DFT results

Q: What does LAK on r2SCAN geometries give for an O atom (bonded to 2 In and 1 Ga at 1.84 to 2.20 Å) in non-crystalline InGaZnO₄ (melt-quench model no. 5, without defects) (remark: such values missed their lab check; a learned potential made the glass)?
A: The quadrupole coupling C_Q of ¹⁷O is 3.95 MHz.